La2Pt3ZnSn4 (space group P-4m2) was studied in optPBE-vdW, where its density of states within about 0.4 eV of the Fermi energy equals 0.443 states/eV per atom.
BiLaO6SrZr (space group R3) was studied in HSE, where its calculated bandgap equals 4.6 eV.
The (110) surface of Sc4SeTe4 (space group C2/m) (film thickness 7.5 Å) was studied in GGA-PBEsol, where its density of states within about 0.2 eV of the Fermi energy equals 0.619 states/eV per atom.
The (010) surface of CsS3 (space group P-1) (film thickness 9.1 Å) was studied in DFT-LDA, where its E_vac − E_VBM equals 4.3 eV.
AuPd (space group C2/m) was studied in r²SCAN (remark: doubtful: the average over energy may be far from the value at the Fermi level itself, and can even change the other way), where its density of states within about 0.4 eV of the Fermi energy equals 0.857 states/eV per atom.
The (101) surface of Ga6Y (space group P4/nbm) (film thickness 11.6 Å) was studied in HISS (remark: doubtful: it includes the strain energy of another functional's geometry), where its surface formation energy equals 1.0 J/m^2.
Br6SrTh (space group Pmma) was studied in rVV10, where its ΔHf equals -2.2 eV/atom.
H2Li2OS (space group Pmn21) was studied in AM05 (remark: doubtful: it relaxed to a cell whose proportions differ from the given one's by over 8%), where its V/N equals 11 Å3/atom.
A film, in (100) orientation, of AuPSr (roughly 8 angstroms thick, using the ordered phase's crystallographic axes, outermost gold atoms replaced by silver) was studied in HSE12+SOC (remark: doubtful: the gap is so narrow that the bands may be crossed or inverted), where its calculated minimum direct energy gap equals 0.124 eV.
Within r²SCAN, a neutral S vacancy (site 2 of 8) in Cd3ZnS4 (space group P3m1) (48-atom cell, from the pure elements) is found to have a formation energy of 2.8 eV.
Ti substituting for Mo in MoN (space group P3m1) (1 in 18) was studied in PET-OMAD-S (machine-learned potential), where its ΔE_sub equals -3.3 eV.
The (100) surface of AsScY (space group P4/nmm) (film thickness 10.2 Å) was studied in r²SCAN, where its average distance from each atom to its closest neighbor equals 2.879 Å, its film thickness (nucleus to nucleus) equals 8.665 Å and its minimum nearest-neighbour distance equals 2.780 Å.
A neutral vacancy on the magnesium sublattice (V_{Mg}) in HfMg2Sc3 (space group P4/mmm) (24-atom cell, chemical potentials of the pure elements) was studied in GGA-PBEsol, where its formation energy equals 1.8 eV.
Within r²SCAN, AsLaP5Y5 (space group P1) is found to have a ΔHf of -1.9 eV/atom.
Lu substituting for Gd in GdLa3O (space group Cmmm) (1 in 6) was studied in GGA-PBEsol, where its ΔE_sub equals 0.0 eV.
Within r²SCAN, a neutral vacancy on the arsenic sublattice (V_{As}) (site 3 of 4) in Al5As6In (space group R3) (24-atom simulation cell) is found to have an average outward displacement of the defect's nearest neighbors of -0.207 Å and a largest host-atom relaxation distance of 0.269 Å.
Within evGW@r2SCAN, As3Co4PS4 (space group Cm) (remark: doubtful) is found to have a calculated bandgap of 1.2 eV.
Within r²SCAN, InSb2Se (space group P-1) is found to have a hole eff. mass (directional harmonic avg.) of 0.271 m_0.
Neutral silver on the yttrium site (Ag_{Y}) (site 2 of 3) in Ag4CaY3 (space group P4/mmm) (32-atom cell, chemical potentials of the pure elements) was studied in HSE (remark: doubtful: it includes the strain energy of another functional's geometry), where its formation energy equals 0.8 eV.
Within HSE, the (110) surface of InGaSSe (space group Pmn21) (11.8 Å film) (remark: doubtful: the cells may differ in a second way, such as a distortion that only some of them made, so their differences needn't come from the stated change) is found to have an E_vac − E_VBM of 5.8 eV.
Al8InSr5 (space group R-3m) was studied in r²SCAN, where its density of states within about 0.4 eV of the Fermi energy equals 0.423 states/eV per atom.
Within r2SCAN+SOC, substitutional molybdenum on the tungsten site (Mo_{W}) in MgRh6W (space group P4/mmm) (1/4 substitution) is found to have a density of states within about 0.4 eV of the Fermi energy of 0.800 states/eV per atom.
Neutral palladium on the yttrium site (Pd_{Y}) (next to 6 In, 1 Pd and 7 Rh) in In2PdRh3Y2 (space group P3m1) (32-atom cell, chemical potentials of the pure elements) was studied in GGA-PBEsol, where its formation energy equals 2.5 eV.
Within r2SCAN+D4+SOC, a neutral Al vacancy (site 5 of 5) in Ag3Al5 (space group P1) (32-atom cell, Ag-rich) is found to have a formation energy of 1.1 eV.